| formula | symmetry | system | method | remark | principal ⁸⁹Y hyperfine value (smallest in size) [MHz] | principal ⁸⁹Y hyperfine value (middle in size) [MHz] | principal ⁸⁹Y hyperfine value (largest in size) [MHz] |
|---|---|---|---|---|---|---|---|
| cubic Y2O3 | Ia-3 | Al on Y's site next to N on O's site, charge 0, spin 1/2, on the Y site with 6 O at a mean 2.28 Å, about C1 symmetry, nucleus: Y with 5 O at 2.17 to 2.36 Å and 1 N at 2.56 Å, 2.56 Å from the atom with the most spin | HSE | the isotropic part lacks core polarization | -8.80 | -8.85 | -20.0 |